Computed values

Compound  Symmetry  Case  Method  Electronic density of states near the Fermi level (within about 0.2 eV) [states/eV per atom]
Ge4C  R-3m  (11-20) surface plane, 7.4 Å thick film  r²SCAN  0.325